Computed values

Crystal  Case  Method  Remark  Result
As substituting for Si at the coincidence interface of C54 TiSi2(001) with N-terminated wurtzite AlN(000-1)  one solute atom per 0.79 nm², matched at 4:9 surface cells, rotated by 0.1°, AlN strained by 2.5% and 1.9%, with a the shortest axis and c the longest  PBEsol  not checked against measurements; an idealized interface, with no sites tried inside the AlN  ΔE_seg for the lowest-energy segregation site, bulk TiSi2 substitutional reference (negative = attractive) -0.17 eV
Mn_Si at the coincidence-site interface between C54 TiSi2(001) and TiN(111) terminated by Ti  one solute atom per 1.38 nm², matched at 7:19 surface cells, rotated by 4.2°, TiN strained by -3.1% and -3.6%, with a the shortest axis and c the longest  r2SCAN  not checked against measurements; an idealized interface, with no sites tried inside the TiN; may depend strongly on the coverage; the host has moments that may be an artifact; the interface was relaxed in a higher electronic state; the solute relaxes over 1 Å off that site  ΔE_seg for the lowest-energy segregation site, bulk TiSi2 substitutional reference (negative = attractive) -1.28 eV
C54 TiSi2 with Mg substituted on Ti sites at the (131) twin boundary  substituting on the most open Ti site, one solute atom per 0.73 nm², with a the shortest axis and c the longest  r2SCAN  not checked against measurements  segregation energy E_seg (zero: solute substituting in bulk TiSi2, negative: bound) -0.50 eV
Ru substituting for Ti at the coincidence interface of C54 TiSi2(001) with Si-terminated 3C-SiC(111)  one solute atom per 0.59 nm², matched at 3:7 surface cells, rotated by 10.7°, SiC strained by 1.6% and 1%, with a the shortest axis and c the longest  r2SCAN  not checked against measurements; an idealized interface, with no sites tried inside the SiC  ΔE_seg for the lowest-energy segregation site, bulk TiSi2 substitutional reference (negative = attractive) -0.90 eV
Mo on an interfacial Ti site (coherent interface, C54 TiSi2(001) / O-terminated α-quartz SiO2(0001))  one solute atom per 0.59 nm², matched at 1:1 surface cells, rotated by 0.1°, SiO2 strained by -2.9% and -3.4%, with a the shortest axis and c the longest  RPBE  not checked against measurements; an idealized interface, with no sites tried inside the SiO2  ΔE_seg for the lowest-energy segregation site, bulk TiSi2 substitutional reference (negative = attractive) 0.11 eV